crystal, system, method, surface energy [J/m²]
(110)-oriented chalcopyrite MgSnSb2 surface, t_film = 4.6 Å, DFT-PBEsol, 0.43